Simulation summary

DFT (r2SCAN) predicts that C15 Laves phase BaPd2 in Fd-3m has a wavelength at the reflectance minimum of 400 nm and a reflectivity at the dip of 42 %.